{"compound": "YLuAsBi", "space_group": "R3m", "system": "(112̄0) face, 8.4 Å film", "method": "DFT-PBE", "remark": "doubtful", "average DOS within approximately ±0.2 eV of the Fermi level [states/eV per atom]": 0.210}
{"compound": "C54 TiGe2", "space_group": "Fddd", "system": "(001) surface, 6.6 Å film", "method": "DFT-PBEsol", "average DOS within approximately ±0.2 eV of the Fermi level [states/eV per atom]": 1.081}
{"compound": "NbIrSi", "space_group": "Pnma", "system": "(010) surface, 7.6 Å film", "method": "DFT-PBEsol", "average DOS within approximately ±0.2 eV of the Fermi level [states/eV per atom]": 0.785}
{"compound": "TiTa₂C₃", "space_group": "Immm", "system": "(001) face, 9.4 Å film", "method": "DFT-PBE", "average DOS within approximately ±0.2 eV of the Fermi level [states/eV per atom]": 0.343}
{"compound": "PdCoGe", "space_group": "P4/nmm", "method": "DFT-PBEsol", "average DOS within approximately ±0.2 eV of the Fermi level [states/eV per atom]": 0.972, "spin polarization around the Fermi energy [%]": -57.92, "largest local magnetic moment (spin contribution) [μ_B]": 0.513}
{"compound": "NiPdTe₄", "space_group": "C2/m", "system": "(010) face, 6.0 Å film", "method": "DFT-PBE", "average DOS within approximately ±0.2 eV of the Fermi level [states/eV per atom]": 0.676}
{"compound": "marcasite-type CrSb₂", "system": "(001) face, 4.7 Å film", "method": "DFT-PBEsol", "remark": "not the ground state", "average DOS within approximately ±0.2 eV of the Fermi level [states/eV per atom]": 0.507, "spin polarization around the Fermi energy [%]": 47.30, "largest local magnetic moment (spin contribution) [μ_B]": 3.448}
{"compound": "TiMoN", "space_group": "Imma", "method": "optB88-vdW", "average DOS within approximately ±0.2 eV of the Fermi level [states/eV per atom]": 0.613}
{"compound": "WC-type NbN", "space_group": "P-6m2", "method": "WC", "average DOS within approximately ±0.2 eV of the Fermi level [states/eV per atom]": 0.116}
{"compound": "β-AlNi", "method": "DFT-PBE", "average DOS within approximately ±0.2 eV of the Fermi level [states/eV per atom]": 0.426}
{"compound": "AgRu", "space_group": "P-6m2", "method": "DFT-r2SCAN", "average DOS within approximately ±0.2 eV of the Fermi level [states/eV per atom]": 1.315, "Fermi velocity averaged over the Fermi surface [10⁵ m/s]": 3.563}
{"compound": "CsCl-type LiAg", "space_group": "Pm-3m", "system": "(110) surface, 17.6 Å film", "method": "LDA (VWN)", "remark": "doubtful", "average DOS within approximately ±0.2 eV of the Fermi level [states/eV per atom]": 0.331}
{"compound": "AlCuCo", "system": "(100) thin film, about 7 Å thick", "method": "DFT-PBE", "remark": "doubtful", "average DOS within approximately ±0.2 eV of the Fermi level [states/eV per atom]": 0.979}
{"compound": "Sb", "system": "(0001) film, about 11 Å thick, with Sn for the outermost Sb", "method": "WC", "average DOS within approximately ±0.2 eV of the Fermi level [states/eV per atom]": 0.584}
{"compound": "YCl", "space_group": "R3̄m", "system": "two-dimensional crystal, 2 layers", "method": "DFT (LDA)", "average DOS within approximately ±0.2 eV of the Fermi level [states/eV per atom]": 1.565}
{"compound": "B27 TiSi", "system": "(001) face, 4.9 Å film", "method": "DFT (LDA)", "average DOS within approximately ±0.2 eV of the Fermi level [states/eV per atom]": 1.179}
{"compound": "B2 RuTi", "space_group": "Pm-3m", "system": "(110) surface, 12.9 Å film", "method": "DFT-PBEsol", "average DOS within approximately ±0.2 eV of the Fermi level [states/eV per atom]": 0.623}
{"compound": "SnCuAuAg", "space_group": "P3m1", "system": "(112̄0) face, 6.3 Å film", "method": "PBE+D3", "remark": "doubtful: the k-mesh, or the interpolation on it, may be too coarse", "average DOS within approximately ±0.2 eV of the Fermi level [states/eV per atom]": 0.356}
{"compound": "CoTe", "space_group": "P6₃/mmc", "system": "(101̄0) face, 13.3 Å film", "method": "DFT-PBEsol", "average DOS within approximately ±0.2 eV of the Fermi level [states/eV per atom]": 0.776}
{"compound": "WGeSi", "space_group": "I4mm", "system": "(100) face, 4.9 Å film", "method": "DFT (LDA)", "average DOS within approximately ±0.2 eV of the Fermi level [states/eV per atom]": 0.504}
{"compound": "ZrSSe", "space_group": "P63mc", "method": "PBE+D3(BJ)", "remark": "doubtful", "average DOS within approximately ±0.2 eV of the Fermi level [states/eV per atom]": 0.175}
{"compound": "L10 CuAu", "system": "(110) face, 8.1 Å film", "method": "DFT-PBEsol", "average DOS within approximately ±0.2 eV of the Fermi level [states/eV per atom]": 0.318}
{"compound": "C49 TiSi2", "space_group": "Cmcm", "system": "(001) surface, 3.6 Å film", "method": "DFT-PBEsol", "average DOS within approximately ±0.2 eV of the Fermi level [states/eV per atom]": 0.705}
{"compound": "NiCu6", "system": "(001) film, about 8 Å thick ({311} on the underlying cubic axes), with Ru for the outermost Cu", "method": "DFT (LDA)", "average DOS within approximately ±0.2 eV of the Fermi level [states/eV per atom]": 1.483, "spin polarization around the Fermi energy [%]": -6.26, "largest local magnetic moment (spin contribution) [μ_B]": 0.142}
{"compound": "RuP", "system": "(100) thin film, about 8 Å thick, with Sb for the outermost P", "method": "DFT-r2SCAN", "average DOS within approximately ±0.2 eV of the Fermi level [states/eV per atom]": 0.635}
{"compound": "WTaSi₄", "space_group": "Cmmm", "system": "(010) face, 4.0 Å film", "method": "DFT-r2SCAN", "average DOS within approximately ±0.2 eV of the Fermi level [states/eV per atom]": 0.922}
{"compound": "Ta", "system": "(001) thin film, about 13 Å thick, with Fe for the outermost Ta", "method": "DFT-PBEsol", "average DOS within approximately ±0.2 eV of the Fermi level [states/eV per atom]": 1.296, "spin polarization around the Fermi energy [%]": -5.93, "largest local magnetic moment (spin contribution) [μ_B]": 1.841}
{"compound": "AuAgAl", "space_group": "R3m", "method": "DFT-PBEsol", "average DOS within approximately ±0.2 eV of the Fermi level [states/eV per atom]": 0.251, "Fermi velocity averaged over the Fermi surface [10⁵ m/s]": 10.51}
{"compound": "L12 NiFe₃", "method": "WC", "average DOS within approximately ±0.2 eV of the Fermi level [states/eV per atom]": 1.372, "Fermi velocity averaged over the Fermi surface [10⁵ m/s]": 2.561, "spin polarization around the Fermi energy [%]": -5.39, "largest local magnetic moment (spin contribution) [μ_B]": 2.169}
{"compound": "In", "system": "(001) thin film, about 14 Å thick, with Sn for the outermost In", "method": "DFT-PBE", "average DOS within approximately ±0.2 eV of the Fermi level [states/eV per atom]": 0.546}
{"compound": "SrBaSi₄", "space_group": "I4̄m2", "system": "(100) face, 6.7 Å film", "method": "WC", "average DOS within approximately ±0.2 eV of the Fermi level [states/eV per atom]": 0.404}
{"compound": "Co₂Ru", "space_group": "C2/m", "system": "(001) face, 11.4 Å film", "method": "DFT-PBEsol", "average DOS within approximately ±0.2 eV of the Fermi level [states/eV per atom]": 1.302, "spin polarization around the Fermi energy [%]": -11.70, "largest local magnetic moment (spin contribution) [μ_B]": 1.699}